Formula & Symmetry & System & Theory & Remark & Highest zone-center phonon [cm-1] \\
\hline
FeCoNi3 & Cmcm & - & EAM (force field) & without LO-TO splitting & 313 \\
tetragonal intermetallic BaSrPt & No. 129 & - & SOGGA & without LO-TO splitting & 156 \\
UAs2O6 & P-3m1 & - & r2SCAN meta-GGA & without LO-TO splitting & 685 \\
zinc chloride ZnCl2 & - & ultrathin sheet, biaxially strained in plane by -0.75% & PBEsol+U & without LO-TO splitting & 284 \\
tetragonal strontium ruthenium sulfide Sr2RuS4 & No. 139 & - & MACE-MPA-0 (machine-learned potential) & without LO-TO splitting & 289 \\
AuNiGa2 & P3m1 & - & PET-OMat-S (machine-learned potential) & without LO-TO splitting & 250 \\
TiHf2S5Se & Cm & - & PET-OMat-S+D3(BJ) (machine-learned potential) & without LO-TO splitting & 338 \\
tetragonal intermetallic FePd3Ni12 & No. 123 & - & EAM (force field) & without LO-TO splitting & 294 \\